MoCoNi₂Si₅ (Imm2), ε_biax = +1% in the (100) plane by DFT (r2SCAN) => D(E) averaged from about 0.2 eV below to about 0.2 eV above EF 0.504 states/eV per atom, energy difference ΔE with respect to the unstrained lattice 2.667 meV atom⁻¹, average in-plane stress (σxx + σyy)/2 (tensile > 0) 3.333 GPa
BaPd2Sb2 (I4/mmm), +1.2% uniaxial strain along [100] by hybrid DFT (HSE06) => D(E) averaged from about 0.2 eV below to about 0.2 eV above EF 0.358 states/eV per atom
Pt₅Cu (P6̄2m), +1.8% [0001]/[11̄00] shear strain by HSEsol => D(E) averaged from about 0.2 eV below to about 0.2 eV above EF 1.170 states/eV per atom, energy difference ΔE with respect to the unstrained lattice 0.598 meV atom⁻¹, shear stress σs 0.679 GPa
CeCu₂Si₂ (I4/mmm) by DFT (LDA) => D(E) averaged from about 0.2 eV below to about 0.2 eV above EF 1.302 states/eV per atom
B27 TiSi, +1.2% [001]/[100] shear strain by DFT (r2SCAN) => D(E) averaged from about 0.2 eV below to about 0.2 eV above EF 0.279 states/eV per atom, energy difference ΔE with respect to the unstrained lattice 0.688 meV atom⁻¹, shear stress σs 1.237 GPa
SrPt₂P₂ (I4/mmm) by hybrid DFT (HSE06) => D(E) averaged from about 0.2 eV below to about 0.2 eV above EF 0.304 states/eV per atom
Fe₃RhPt₂ (P3m1) by hybrid DFT (HSE06) => D(E) averaged from about 0.2 eV below to about 0.2 eV above EF 0.436 states/eV per atom, spin polarization around the Fermi energy -35.64 %, highest spin moment of any atom 3.358 μ_B
Ti2VSn (Cmcm), on the lattice of Ti2NbSn by DFT (r2SCAN) => D(E) averaged from about 0.2 eV below to about 0.2 eV above EF 1.013 states/eV per atom
Mg₂CoZn₃ (R3̄m) by SCAN+rVV10 => D(E) averaged from about 0.2 eV below to about 0.2 eV above EF 0.487 states/eV per atom
WAg₂Ni₂ (C2/m), ε_biax = -2% in the (001) plane by DFT-PBEsol => D(E) averaged from about 0.2 eV below to about 0.2 eV above EF 0.368 states/eV per atom, energy difference ΔE with respect to the unstrained lattice 6.676 meV atom⁻¹, average in-plane stress (σxx + σyy)/2 (tensile > 0) -3.324 GPa
MAX-phase Zr₂InN, uniaxially strained by -0.5% along [0001] by MGGAC => D(E) averaged from about 0.2 eV below to about 0.2 eV above EF 0.401 states/eV per atom
1T-HfTe2 (P-3m1), +1.6% uniaxial strain along [11-20] by DFT (LDA) => D(E) averaged from about 0.2 eV below to about 0.2 eV above EF 0.310 states/eV per atom, average Fermi velocity 5.424 10⁵ m/s, energy difference ΔE with respect to the unstrained lattice 1.441 meV atom⁻¹, σ_uniaxial (tensile > 0) 1.185 GPa
ordered Mo₀.₅W₀.₅Co₂Ni (Cmmm) by BLYP => D(E) averaged from about 0.2 eV below to about 0.2 eV above EF 1.152 states/eV per atom
MnMo₇ (P4/mmm), ε_biax = -0.8% in the (100) plane by v2-sregTM => D(E) averaged from about 0.2 eV below to about 0.2 eV above EF 0.773 states/eV per atom, spin polarization around the Fermi energy 30.01 %, highest spin moment of any atom 2.230 μ_B
TaCo₂ (Fd3̄m), spin polarization neglected by OFR2 => D(E) averaged from about 0.2 eV below to about 0.2 eV above EF 1.528 states/eV per atom, energy relative to the ferromagnetically initialized state 7.16 meV per Co atom
VAu (P2₁/m) by WC (remark: doubtful: the k-mesh, or the interpolation on it, may be too coarse) => D(E) averaged from about 0.2 eV below to about 0.2 eV above EF 0.778 states/eV per atom
Pd₇In (I4/mmm), at p = 2.5 GPa by vdW-DF-C09 => D(E) averaged from about 0.2 eV below to about 0.2 eV above EF 1.252 states/eV per atom
Cu₄Al₃ (C2/m) by hybrid DFT (HSE06) => D(E) averaged from about 0.2 eV below to about 0.2 eV above EF 0.207 states/eV per atom
Sr₂PdLiAs₂ (P6̄m2), uniaxially strained by -0.5% along [010] by OFR2 => D(E) averaged from about 0.2 eV below to about 0.2 eV above EF 0.510 states/eV per atom
TaRu8 (I4/mmm) by MS-PBEl => D(E) averaged from about 0.2 eV below to about 0.2 eV above EF 1.056 states/eV per atom
BaVP₂ (P4/nmm) by SOGGA => D(E) averaged from about 0.2 eV below to about 0.2 eV above EF 0.769 states/eV per atom, spin polarization around the Fermi energy 16.97 %, highest spin moment of any atom 0.323 μ_B
CaCuO₂ (Cmmm) by DFT (LDA) => D(E) averaged from about 0.2 eV below to about 0.2 eV above EF 0.272 states/eV per atom
Ir₃Si (I4/mcm), ε_biax = +4.5% in the (001) plane by DFT (r2SCAN) => D(E) averaged from about 0.2 eV below to about 0.2 eV above EF 0.810 states/eV per atom, energy difference ΔE with respect to the unstrained lattice 69.35 meV atom⁻¹, average in-plane stress (σxx + σyy)/2 (tensile > 0) 15.32 GPa
Bi4S2SeTe3 (Imm2) by BEEF-vdW => D(E) averaged from about 0.2 eV below to about 0.2 eV above EF 0.412 states/eV per atom
TaPt₆Sn (P4/mmm), ε_biax = -4.5% in the (001) plane by DFT-PBEsol => D(E) averaged from about 0.2 eV below to about 0.2 eV above EF 0.632 states/eV per atom, energy difference ΔE with respect to the unstrained lattice 82.20 meV atom⁻¹, average in-plane stress (σxx + σyy)/2 (tensile > 0) -20.05 GPa
VMn₂Si (P4/mmm) by DFT-PBEsol => D(E) averaged from about 0.2 eV below to about 0.2 eV above EF 0.830 states/eV per atom, average Fermi velocity 2.390 10⁵ m/s, spin polarization around the Fermi energy -48.61 %, highest spin moment of any atom 0.523 μ_B
CrCo₄Rh₂Pd (P4̄m2) by DFT-PBEsol (remark: doubtful) => D(E) averaged from about 0.2 eV below to about 0.2 eV above EF 1.320 states/eV per atom, spin polarization around the Fermi energy -40.88 %, highest spin moment of any atom 1.625 μ_B
Ta4Re (I4/m) by WC => D(E) averaged from about 0.2 eV below to about 0.2 eV above EF 0.805 states/eV per atom
SeO₂Br₂ (P4/mmm), constrained to the TeO₂Br₂ lattice by DFT-PBEsol => D(E) averaged from about 0.2 eV below to about 0.2 eV above EF 0.828 states/eV per atom
Sc₂Mn₂Ga₂C (C2/m), at p = 5 GPa by vdW-DF3-opt2 => D(E) averaged from about 0.2 eV below to about 0.2 eV above EF 0.560 states/eV per atom
CaFe₂Si₂ (I4/mmm), under uniaxial strain of -3% in the [001] direction, other dimensions fixed by PBEsol+SOC => D(E) averaged from about 0.2 eV below to about 0.2 eV above EF 0.891 states/eV per atom, highest spin moment of any atom 0.529 μ_B, largest orbital moment magnitude on any atom 0.015 μ_B
Pd3CuIn2 (P3m1) by hybrid DFT (HSE06) (remark: doubtful) => D(E) averaged from about 0.2 eV below to about 0.2 eV above EF 0.327 states/eV per atom